First-principles data

| compound | system | method | remark | result |
|---|---|---|---|---|
| amorphous Al2O3 with an amorphous HfO2 overlayer | O atom (bonded to 1 H at 1.01 Å, 1 Al at 1.84 Å and 1 Hf at 2.09 Å; bonded to the added H; 0.4 Å into the amorphous HfO2 from the interface) at interstitial H (charge +1; 0.6 Å into the amorphous HfO2 from the interface) in a stack | PBEsol ΔSCF on HSE06 geometries | atoms' shifts narrowly missed their lab check; one small model of the interface; includes a wider rearrangement of the stack | O 1s BE shift (reference: mean peak position inside the amorphous HfO2, defect absent) 1.95 eV; O 1s ΔBE (initial-state part, ref. mean BE inside a-HfO2 without the defect) 1.03 eV; screening contribution to the O 1s binding-energy shift with respect to the average inside the a-HfO2 without the defect 0.92 eV |
| a-In–Ga–Zn–O with cation ratio In:Ga:Zn = 3:2:1 | O atom (neighbours Ga at 1.89 Å (which has 4 O), Ga at 1.90 Å (3 O), In at 2.14 Å (5 O), In at 2.45 Å (6 O); 2.51 Å from the defect) at an O vacancy holding one H (charge +1; as H on metal; the missing O was bonded to 2 In and 2 Ga; nearest metals Ga at 1.8 Å, Ga at 2.1 Å, In at 2.5 Å, In at 2.6 Å and In at 3.6 Å) | r2SCAN ΔSCF | not checked against measurements; a learned potential made the glass; without the cell's charged background, about 0.2 eV higher per unit of positive charge | O 1s binding energy relative to the average for oxygen in the defect-free film 0.87 eV |
| interface model of monoclinic HfO2(001) on a-SiO2 | O atom (bonded to 4 Hf at 2.08 to 2.27 Å; 2.6 Å from the defect's centre; 2.5 Å into the monoclinic HfO2 from the interface) at an O vacancy (charge +2; 3.4 Å into the monoclinic HfO2 from the interface) in a stack | r2SCAN ΔSCF on HSE06 geometries | atoms' shifts narrowly missed their lab check; one small model of the interface; atoms move off their sites; the defect has rebonded away from its first site | O 1s chemical shift relative to the same atom in the absence of the defect 0.53 eV |
| amorphous In-Ga-Zn oxide (In:Ga:Zn = 1:2:1) | O atom (of a hydroxyl; neighbours Ga at 1.87 Å (which has 4 O), Zn at 2.02 Å (4 O); H at 0.970 Å; 0.97 Å from the defect) at interstitial H (charge +1; as a hydroxyl; nearest metals Ga at 2.5 Å, Zn at 2.5 Å, Zn at 2.6 Å, In at 2.8 Å and Ga at 3.0 Å) | r2SCAN ΔSCF | a learned potential made the glass; without the cell's charged background, about 0.2 eV higher per unit of positive charge | O 1s binding energy relative to the average for oxygen in the defect-free film 1.55 eV |
| amorphous SiO2 with an amorphous Al2O3 overlayer | O atom (bonded to 3 Al at 1.78 to 1.88 Å; 2.6 Å from the defect's centre; 5.4 Å into the amorphous Al2O3 from the interface) at an O vacancy (charge -2; 5.2 Å into the amorphous Al2O3 from the interface) in a stack | PBEsol ΔSCF on HSE06 geometries | atoms' shifts narrowly missed their lab check; one small model of the interface | O 1s BE shift (reference: mean peak position inside the amorphous Al2O3, defect absent) -0.78 eV; O 1s ΔBE (initial-state part, ref. mean BE inside a-Al2O3 without the defect) -0.43 eV; screening contribution to the O 1s binding-energy shift with respect to the average inside the a-Al2O3 without the defect -0.35 eV |
| amorphous InGaZnO4 with an amorphous Al2O3 overlayer | O atom (bonded to 1 Ga at 1.84 Å, 1 Zn at 2.04 Å and 1 In at 2.16 Å; 2.7 Å from the defect's centre; 1.7 Å into the amorphous InGaZnO4 from the interface) at an O vacancy (charge 0; 3.9 Å into the amorphous InGaZnO4 from the interface) in a stack | HSE06 ΔSCF | atoms' shifts narrowly missed their lab check; one small model of the interface; includes a wider rearrangement of the stack | O 1s chemical shift relative to the same atom in the absence of the defect -0.05 eV |
| amorphous ternary oxide containing indium and gallium in a mole ratio of 2 to 1 | O atom (neighbours Ga at 1.85 Å (which has 5 O), Ga at 2.05 Å (5 O), In at 2.18 Å (6 O), In at 2.29 Å (7 O)), defect-free, quenched sample 4 | r2SCAN ΔSCF | not checked against measurements; a learned potential made the glass | O 1s binding energy relative to the average for oxygen in the defect-free film 0.35 eV |
| pristine Ta(110) | O atom (bonded to 3 Ta of the surface) of reacted OH (split into O (on Ta) and H (on Ta)), coverage 0.81 per nm² | r2SCAN ΔSCF on r2SCAN+rVV10 geometries | not checked against measurements; other products may be lower | work-function-corrected O 1s binding energy shift vs. O with 2 bonded H neighbours in H2O vapour (Φ of the adsorbate-free surface added) -4.48 eV; initial-state O 1s binding energy shift (vs. O bound to 2 H in gaseous H2O, work function of the adsorbate-free surface added) 1.35 eV; final-state (FS) term of the O 1s CLS (ref. O bound to 2 H in H2O gas, adsorbate-free surface WF added) -5.83 eV |
| amorphous ternary oxide containing indium and zinc in a mole ratio of 2 to 1 | O atom (neighbours In at 2.04 Å (which has 5 O), In at 2.10 Å (5 O), In at 2.10 Å (5 O); 3.03 Å from the defect) at an O vacancy (charge +2; the missing O was bonded to 4 In and 1 Zn; nearest metals Zn at 2.3 Å, In at 2.4 Å, In at 2.4 Å, In at 2.5 Å and In at 2.8 Å) | r2SCAN ΔSCF | not checked against measurements; a learned potential made the glass; includes a lasting rearrangement of the glass; without the cell's charged background, about 0.2 eV higher per unit of positive charge | O 1s binding energy relative to the average for oxygen in the defect-free film -0.21 eV |
| silanol-terminated SiO2 (α-cristobalite, (101) face) with 4.9 single ≡Si–OH sites per nm² | O atom (in Cl2HO3Si; bonded to O and Si) of the adsorbed product of the step O-SiHCl2* + O3 → O-SiCl2(OOOH)* (earlier: SiHCl3 binds at O-H and loses Cl as HCl), coverage 0.61 per nm² | r2SCAN ΔSCF on r2SCAN+rVV10 geometries | not checked against measurements; the product may have lower forms | O 1s core-level shift (CLS) from O bonded to O in the free O3 molecule -2.85 eV; initial-state (IS) contribution to the O 1s core-electron binding energy (CEBE) shift from O bound to another O atom in gaseous O3 -1.14 eV; screening contribution to the O 1s binding energy shift vs. O bonded to O in gaseous O3 -1.71 eV |
| glassy InGaZnO4 | O atom (neighbours Zn at 1.89 Å (which has 4 O), Zn at 1.94 Å (3 O), In at 2.05 Å (4 O), Zn at 2.33 Å (5 O); 3.89 Å from the defect) at an O vacancy with one H 2.7 Å away (charge -1; as H on metal; the missing O was bonded to 1 In and 3 Zn; the metals nearest to the vacant site are In at 1.4 Å, Zn at 2.2 Å, Zn at 2.4 Å, Zn at 3.0 Å and In at 3.2 Å) | HSE06 ΔSCF on r2SCAN geometries | not checked against measurements; a learned potential made the glass; metals trap two of the electrons, and in HSE06 such forms are almost never as stable as charge +1; includes a lasting rearrangement of the glass; without the cell's charged background, about 0.2 eV higher per unit of positive charge | O 1s binding energy relative to the average for oxygen in the defect-free film -0.84 eV |
| amorphous In-Zn oxide (In:Zn = 5:1) | O atom (of a hydroxyl; neighbours In at 2.17 Å (which has 6 O), In at 2.25 Å (6 O), In at 2.25 Å (5 O); H at 0.987 Å; 0.99 Å from the defect) at interstitial H (charge +1; as a hydroxyl; nearest metals In at 2.6 Å, In at 2.7 Å, In at 2.7 Å, In at 2.8 Å and In at 2.8 Å) | r2SCAN ΔSCF | a learned potential made the glass; without the cell's charged background, about 0.2 eV higher per unit of positive charge | O 1s binding energy relative to the average for oxygen in the defect-free film 1.63 eV |